{"formula": "Tl₂BiP₂S₇", "sg": "C2/c", "xc": "r2SCAN+rVV10", "calculated band gap [eV]": 2.29}
{"formula": "mixed-valence perovskite CsAuBr₃", "xc": "HSE06, corrected for spin-orbit coupling", "calculated band gap [eV]": 1.53, "experiment": "optical gap 1.6 eV (distorted perovskite, optical reflectivity)"}
{"formula": "orthorhombic calcium silicon nitride", "case": "at the r2SCAN geometry", "xc": "G₀W₀@HSE06", "calculated band gap [eV]": 5.52, "experiment": "optical gap 4.16 eV (orthorhombic, powder, diffuse reflection spectrum)"}
{"formula": "cubic potassium manganese trifluoride", "xc": "AM05", "calculated band gap [eV]": 2.49}